Simulation summary

| compound | space group | case | method | average distance between the defect S atom and 3 neighboring Ga atoms [Å] |
|---|---|---|---|---|
| wurtzite GaN | P63mc | S on N's site next to Zn on Ga's site, charge 0, Cs symmetry | RPBE at r2SCAN's lattice | 2.233 |